First-principles data

Calculations on LiBi2 (space group I4/mmm) with r²SCAN+rVV10 yield a density of 9.13 g/cm³, a cohesive energy of 2.44 eV/atom and a states at Fermi level of 0.35 per eV per atom.
Calculations on BiN3W (space group R3c) with r²SCAN yield a density of 10.96 g/cm³ and a cohesive energy of 4.89 eV/atom.
With rev-vdW-DF2, we obtain for tetragonal FTl (space group P4/nmm) a density of 8.00 g/cm³. Experiment gives FTl (orthorhombic, Pbcm) a density of 8.36 g/cm³.
Calculations on InNaSeTe (space group I2_12_12_1) with r²SCAN yield a density of 4.22 g/cm³, an energy above competing phases of 6 meV/atom and a cohesive energy of 2.94 eV/atom.
Calculations on HgNa4Sb2 (space group R-3m) with r²SCAN+rVV10 yield a density of 3.85 g/cm³, an energy above competing phases of 24 meV/atom and a cohesive energy of 2.00 eV/atom.
With r²SCAN+rVV10, we obtain for CuLa2Se4Tl (space group Cmcm) a density of 6.32 g/cm³, an energy above competing phases of 20 meV/atom and a cohesive energy of 4.80 eV/atom.
Calculations on Br20Ca5In4Li6 (space group P-3) with r²SCAN+rVV10 yield a density of 3.57 g/cm³ and a cohesive energy of 3.45 eV/atom.
With r²SCAN+rVV10, we obtain for Ba3K3P2Sb (space group P-62m) a density of 3.77 g/cm³, an energy above competing phases of 90 meV/atom and a cohesive energy of 3.00 eV/atom.
Calculations on B3FrO5 (space group C2/c) with r²SCAN yield a density of 5.11 g/cm³ and an energy above competing phases of 64 meV/atom.
With r²SCAN+rVV10, we obtain for ordered IrTeI0.5Cl0.5 (space group Pmm2) a density of 8.52 g/cm³, an energy above competing phases of 52 meV/atom, a cohesive energy of 4.16 eV/atom and a states at Fermi level of 0.09 per eV per atom.
Calculations on AlMo3Si5 (space group C2) with r²SCAN yield a density of 6.19 g/cm³, an energy above competing phases of -1 meV/atom, a cohesive energy of 5.33 eV/atom and a states at Fermi level of 0.24 per eV per atom.
With r²SCAN, we obtain for CoSn2Zr6 (space group P-62m) a density of 7.27 g/cm³, an energy above competing phases of 0 meV/atom, a cohesive energy of 5.49 eV/atom and a states at Fermi level of 0.92 per eV per atom.